At the r²SCAN+rVV10 with HSE06 band edges level, I-4 Cu2ZnGeTe4(001) covered by P4/mmm PdHg(111) (remark: this method failed a lab check: a barrier's change between two metals on one substrate) shows an electron barrier of 0.188 eV and a hole barrier of 0.201 eV.
At the r²SCAN+rVV10 level, P63/mmc C(0001) on P6/mmm CoSn(0001) shows a work of separation of 0.484 J/m², a shortest distance across of 2.05 Å and a contact potential of -0.221 eV.